Computed values

compound	symmetry	system	theory	remark	result
wurtzite Al0.67Sc0.33N with B on 8.33% of the cation sites	-	stress-free, one quasi-random Al28Sc16B4N48 cell, uniform polarization reversal through the layered hexagonal structure	GGA-PBEsol	not checked against measurements	ferroelectric switching barrier 93.5 meV per formula unit; ΔE between final and initial polarization states, E_final − E_initial, with dopants kept on their original sites 19.4 meV per formula unit
Si(100)-(2×1), with one H on each dimer atom	-	tricarbonyl(trimethylenemethane)ruthenium adsorbed, 1.18 nm² cell, gas at 10 Pa	transition-state theory on HSE06-D3(BJ)//r2SCAN+rVV10	not checked against measurements	log10 θ_eq of the intact molecule at 250 °C, neglecting reactions -9.1
reaction SiH4* + Cl* → SiH3* + HCl* on Mo/Si-terminated tetragonal MoSi2(110)	-	-	rev-vdW-DF2	this method missed its lab check; the top lies below the separated reactants or products	activation energy relative to the separately adsorbed reactants 1.13 eV
amorphous SiO2 with 4.1 OH per nm², carrying the product of Ru(chd)(CO)3 → Ru(chd)(CO)2* + CO	-	reaction Ru(chd)(CO)2* + H2 → RuH(CO)2(chd·H)*, at a gas pressure of 10 Pa, in a 1.45 nm² simulation cell	transition-state theory on rev-vdW-DF2//r2SCAN+rVV10	not checked against measurements; one patch of a glass that a learned potential made; the precursor's own reaction is doubtful; the product can fall back, so it assumes a further step that takes 1 s; the slab has a lower form; with estimated vibrations	log10 of the site-normalized net reaction rate in s⁻¹ at 150 °C, with competing channels neglected -14.9; log10 of the site-normalized net reaction rate in s⁻¹ at 250 °C, with competing channels neglected -12.2; log10 of the site-normalized net reaction rate in s⁻¹ at 350 °C, with competing channels neglected -12.0; log10 of the site-normalized net reaction rate in s⁻¹ at 450 °C, with competing channels neglected -12.0
sulfur-doped InP (F-43m) with a dopant concentration of 6.1×10²⁰ atoms/cm³ (3.12% of the phosphorus replaced)	-	periodic doping, neutral charge state, lattice vectors held at pristine r2SCAN+rVV10 values, SOC off	TASK on r2SCAN geometries	not checked against measurements	cell volume times rms matrix element of the dopant potential between conduction states separated by 0.93 Å⁻¹ and lying 0.90 eV from the band edge 110 eV Å³
amorphous In-Ga-Zn-O (In:Ga:Zn = 1:3:6)	-	Zn atom (bonded to 4 O; 3.61 Å from the defect) at an O vacancy holding one H (charge -1; as H on metal; the missing O was bonded to 1 In and 2 Zn; nearest metals Zn at 1.8 Å, In at 2.1 Å, Zn at 2.8 Å, Zn at 2.8 Å and Zn at 3.0 Å)	LAK on r2SCAN geometries	such values missed their lab check; a learned potential made the glass; it may ionize in a larger cell; metals trap two of the electrons, and in HSE06 such forms are almost never as stable as charge +1	⁶⁷Zn C_Q 15.7 MHz
reaction Ni(CH2CHCH2)2(g) + H2(g) → Ni(s) + 2 CH3CHCH2(g)	-	-	ωB97M(2) with measured sublimation enthalpies	the same calculation in ωB97M-V missed its lab check	enthalpy of reaction at 298 K -0.50 eV
gas-phase reaction CF3CHCHC(CF3)O → CF2CHCHC(CF3)O + F	-	-	CCSD(T)//PBE0-D3(BJ)	not checked against measurements	heat of reaction, ΔH, at 298 K 445.7 kJ mol⁻¹
HfZrO4 (hafnium zirconate)	Pc, No. 7	N on the O site, polar orthorhombic phase, alternating Hf and Zr (001) planes, -1 charge state, 4-fold coordinated O site, C1 symmetry	HSE06 at r2SCAN's lattice	-	average distance between the defect N atom and 2 neighboring Hf atoms 2.123 angstrom
an isolated pair of neutral Mo and Hf atoms	-	lowest electronic state found, classical scattering by the repulsive part of the potential, by centre-of-mass energy	scalar-relativistic ωB97M-V	not checked against measurements	MTCS at 100 eV 4.64 Å²; MTCS at 300 eV 3.14 Å²; MTCS at 1000 eV 1.87 Å²; MTCS at 3000 eV 1.05 Å²
gas-phase dissociative ionization e⁻ + ZnEt(nBu) → ZnEt⁺ + nBu + 2 e⁻	-	-	PBE0-D3(BJ)//ωB97X-D3(BJ)	not checked against measurements	thermochemical onset at 0 K 9.71 eV
bare C54-TiSi2(001)	-	surface Ti atom (bonded to 8 Si, and to I of the adsorbate; 0.1 Å above the adsorbate-free surface's top heavy atom; one of 2 alike) beside reacted SiH2I2 (split into SiH2 (on Si and Ti) and 2 × I (on Ti)), coverage 0.64 per nm²	PBEsol ΔSCF on r2SCAN+rVV10 geometries	its lab check passed, but had no case like this; the thin slab distorts; the surface is metastable, as it has a lower form; its calibration, in a metal, may not carry over; other products may be lower	Ti 2p3/2 core-level binding energy (CLBE, Fermi-level reference, aligned to one measured peak) 454.01 eV
6-atom molybdenum nucleus on the clean α-Al2O3(0001) surface	-	lowest-energy structure found, unreacted with the surface	r2SCAN+rVV10	this method missed its lab check	E_b/n relative to isolated adatoms (positive = attractive) 2.37 eV; ΔE for detaching one adatom to infinite separation on the surface 3.04 eV; formation energy per atom with respect to bulk metal 2.33 eV; cohesive energy per atom of the adsorbed cluster, including its bonding to the surface, vs. free atoms (positive = bound) 3.65 eV; binding energy relative to separate adsorbed clusters of 4 and 2 atoms (positive if bound) 3.40 eV; binding energy relative to separate adsorbed clusters of 3 and 3 atoms (positive if bound) 3.49 eV
Si2Cl6 adsorbed on β-Si3N4(0001) with 6.0 OH and 6.0 NH per nm²	-	coverage 0.67 per nm², intact	rev-vdW-DF2//r2SCAN+rVV10	not checked against measurements; partly dissociated, with a bond stretched by over 18%; the surface is metastable, as it has a lower form; a bond of the surface opens	adsorption energy (negative if bound) -0.72 eV
gaseous Co(CO)(NO)(PH3)	-	name: carbonyl(nitrosyl)(phosphine)cobalt	ωB97M-V//ωB97X-D3(BJ)	spin-contaminated; not a one-electron transition, so may not be a spectrum's first strong band	ΔE_relax (cation, neutral geometry → cation geometry) -0.44 eV
monoclinic hafnium dioxide	P2_1/c, No. 14	interstitial Ru, total magnetic moment 2 μB for q = +2 and 1 μB for q = +1	r²SCAN	the spin is unsure; such energies were too low in their lab check	vertical optical emission energy, conduction band to defect, charge +2 before capture 1.79 eV; vertical absorption energy for exciting an electron from the defect at charge +1 to the conduction band 3.42 eV
h-BN-like AlN with 41.7% Er substitution on the cation sublattice, layers constrained to be planar	-	zero stress, one Al28Er20N48 special quasirandom structure (SQS)	r2SCAN+rVV10	not checked against measurements	energy difference from the wurtzite phase, E − E_wurtzite 154.8 meV per formula unit
amorphous InGaZnO4	-	O atom (bonded to 3 In and 1 Zn; 3.98 Å from the defect) at interstitial H (charge +1; as a hydroxyl; nearest metals Ga at 2.5 Å, Ga at 2.6 Å, In at 2.6 Å, Ga at 2.9 Å and Zn at 3.1 Å)	HSE06 on r2SCAN geometries	such values missed their lab check; a learned potential made the glass	¹⁷O QCC (C_Q) -2.09 MHz
clean Rh(111) surface after uptake of 8.0 H atoms/nm²	-	A = 0.75 nm² per surface cell	r2SCAN+rVV10	from a provisional projection; its electronic state is in doubt; r2SCAN+rVV10's magnetism here may be an artefact	average per-bond ICOHP of a 3-fold rhodium-coordinated hydrogen adatom at an fcc site (H–Rh bonds) -1.64 eV; average H-Rh bond order (ICOBI) for added H at an fcc hollow site bonded to 3 Rh 0.24
Al(CH3)Cl2 adsorbed on Al-terminated γ-TiAl(110)	-	-	RPBE//rev-vdW-DF2	the same calculation in rev-vdW-DF2 missed its lab check on binding energies	ΔG_ads (harmonic approximation, 200 °C, 10 Pa) 0.35 eV; ΔG_ads (harmonic approximation, 300 °C, 10 Pa) 0.62 eV; ΔG_ads (harmonic approximation, 400 °C, 10 Pa) 0.88 eV
the reaction SiClF3* → SiClF2* + F* on Si-terminated IrSi(011) (axes b < a < c)	-	-	r2SCAN+rVV10//rev-vdW-DF2	not checked against measurements	energy change of the surface reaction, each species adsorbed on its own -1.67 eV
argutite (germanium oxide)	-	vacant Ge site, most stable geometry for each charge state	HSE	the same atoms are lower as another defect; a doubtful state; not checked against measurements	defect relaxation volume for q = 0 10.6 Å³
a-TiO2 with a surface OH coverage of 4.1 per nm²	-	reaction O-H* + Ru(EtCp)2 → O-Ru(EtCp)* + EtCpH (Ru(EtCp)2 = bis(ethylcyclopentadienyl)ruthenium) at a full inhibitor layer of pyridine (bound by pyridine + H* → C5H6N*; 1.4 per nm²), at a gas pressure of 10 Pa, in a 1.46 nm² simulation cell	transition-state theory on r2SCAN+rVV10	not checked against measurements; one patch of a glass that a learned potential made; the reference layer relaxed to a lower form; with estimated vibrations	log10 of the site-normalized net reaction rate in s⁻¹ at 150 °C, with competing channels neglected -18.2; log10 of the site-normalized net reaction rate in s⁻¹ at 250 °C, with competing channels neglected -15.1; log10 of the site-normalized net reaction rate in s⁻¹ at 350 °C, with competing channels neglected -12.9
bare WC(0001), ending in W	-	recoil ejection of C from the surface, kick along the outward normal to the C atom, which has 6 C-W bonds to the surface and lies 1.35 Å below the highest atom, 0.88 nm² cell at 0 K	PBEsol on r2SCAN geometries	not checked against measurements	energy required to fully detach neutral C without re-optimisation of any atomic positions 11.10 eV
bare TiN(100) surface	-	reaction MoF6 → MoF6* (between the inhibitors) at a full inhibitor layer of butanal (bound by butanal → C4H7O* + ½ H2; 5.6 per nm²), less one molecule per cell,, at a gas pressure of 10 Pa, in a 1.78 nm² simulation cell	transition-state theory on optB88-vdW//r2SCAN+rVV10	not checked against measurements; a lower path may exist; from a constrained structure, not a true saddle; the top may be a constrained point on the way into the layer; with estimated vibrations	Arrhenius activation energy of the reaction from the adsorbed state at 400 °C 2.10 eV; log10(k/s⁻¹) from the adsorbed state at 400 °C -1.1; lg(k_rev/s⁻¹), T = 400 °C -0.3; log10 of the reactive sticking probability at 400 °C 0.0
OH⁻-induced splitting of the Ge–N bond in the oxidized germanium nitride surface model Ge(OH)3-NH2 under aqueous conditions	-	3 extra explicit H2O, [etchant] = 1 M, associative pathway	ωB97M-V/C-PCM//B3LYP-D4	this method missed its lab check	Gibbs energy of activation at 25 °C taken as the largest increase from the reactants or any preceding minimum 24.8 kJ mol⁻¹; log10 of the per-bond transition state theory rate in s⁻¹ at 25 °C in 1 M etchant 8.4
O vacancy with added 2 H near the interface of Al2O3 on Si(001)	-	0.2 Å into the amorphous Al2O3 from interface 1, the upper (001) face of Si against Al2O3	HSE	one site in one model; the passivant doesn't stay bonded at the defect; includes a wider rearrangement of the stack; its depth differs with its charge; this method missed its lab check	(+2/0) charge transition level above the Si VBM 0.21 eV
gas-phase reaction Rh(iPr-amd)(cod) → Rh(iPr-amd) + cod	-	cod: 1,5-cyclooctadiene, iPr-amd: N,N'-diisopropylacetamidinato	a collision-limit estimate on PBE0-D3(BJ)	not checked against measurements; the functionals disagree widely; a ground state's spin is unsure	common logarithm of an upper bound on the high-pressure-limit rate constant in s⁻¹ at 200 °C -18.5; common logarithm of an upper bound on the high-pressure-limit rate constant in s⁻¹ at 300 °C -11.6; common logarithm of an upper bound on the high-pressure-limit rate constant in s⁻¹ at 400 °C -6.8
amorphous In-Ga-Zn-O (In:Ga:Zn = 1:1:4)	-	Zn atom (bonded to 4 O; 3.19 Å from the defect) at interstitial H (charge -1; as a hydroxyl; nearest metals Ga at 2.5 Å, In at 2.5 Å, In at 2.6 Å, In at 2.7 Å and Zn at 2.8 Å)	HSE06 on r2SCAN geometries	such values missed their lab check; a learned potential made the glass; it may ionize in a larger cell; metals trap two of the electrons, and in HSE06 such forms are almost never as stable as charge +1; includes a lasting rearrangement of the glass	⁶⁷Zn C_Q 25.1 MHz
XeF2 adsorbed on H-terminated 4H-SiC(0001), with one H on each top Si atom	-	coverage 1.02 per nm², reacted: split into Xe (unbound), HF (with H from the surface, unbound) and F (on Si), 2 Xe-F bonds opened	RPBE-D3//r2SCAN+rVV10	not checked against measurements; other products may be lower	reactive adsorption energy relative to the gas-phase molecule (negative = exothermic) -5.56 eV
gaseous PtCl	-	name: platinum monochloride	PBE0-D3(BJ)//ωB97X-D3(BJ)	not checked against measurements	first vertical ionization energy 9.58 eV
AlAs (aluminium arsenide)	-	Ti on the Al site, +1 charge state, excluding phonon scattering by free carriers	HSE06 (partly with r2SCAN force constants) + T-matrix and Boltzmann transport	the same calculation in r2SCAN missed its lab check on dopants that give free carriers; the defect's scattering is probably a little low	lattice thermal conductivity κ_L (300 K, 1e17 defects/cm³) 99.9 W m-1 K-1; lattice thermal conductivity at 300 K for a defect concentration of 1 × 10¹⁸ cm⁻³ 98.0 W m-1 K-1; phonon contribution to the thermal conductivity at 300 K with 1 × 10¹⁹ defects per cm³ 83.9 W m-1 K-1; lattice thermal conductivity κ_L (300 K, 1e20 defects/cm³) 44.1 W m-1 K-1; 300 K lattice thermal conductivity at a defect density of 1E21 cm-3 15.5 W m-1 K-1